Calculated properties

Compound  Space group  Theory  Result
tetragonal Ti₂CaBaN₄  P4mm  r2SCAN shifted to the HSE06 gap  refractive index at 589 nm (across c) 2.91; refractive index at 589 nm (along c) 2.88
Rb2Zn3SiP4  C222  r2SCAN shifted to the HSE06 gap  refractive index at 589 nm (along a) 3.09; refractive index at 589 nm (along b) 2.65; refractive index at 589 nm (along c) 3.08
tetragonal CdRb₂GeTe₄  I4̄2m  r2SCAN+rVV10 shifted to the HSE06 gap  refractive index at 589 nm (across c) 2.92; refractive index at 589 nm (along c) 3.31
LaPN2  C2/c  r2SCAN shifted to the HSE06 gap  refractive index at 589 nm (at 57° from c) 2.26; refractive index at 589 nm (along b) 2.50; refractive index at 589 nm (at 31° from a) 2.76
trigonal RhCaRbCl₆  P312  r2SCAN+rVV10 shifted to the HSE06 gap  refractive index at 589 nm (across c) 1.79; refractive index at 589 nm (along c) 1.78
monoclinic ZnHgSe₂  Cm  r2SCAN+rVV10 shifted to the HSE06 gap  refractive index at 589 nm (along b) 2.96; refractive index at 589 nm (along a) 2.97; refractive index at 589 nm (perpendicular to the ab plane) 3.05
monoclinic ammonium lithium monofluorophosphate (NH₄LiPO₃F)  P2₁/c  r2SCAN+rVV10 shifted to the HSE06 gap  refractive index at 589 nm (at 18° from c) 1.51; refractive index at 589 nm (along b) 1.54; refractive index at 589 nm (at 16° from a) 1.54
Ca2FeCrO5  Pnma  r2SCAN+U shifted to the HSE06 gap  refractive index at 589 nm (along a) 2.03; refractive index at 589 nm (along b) 2.13; refractive index at 589 nm (along c) 2.03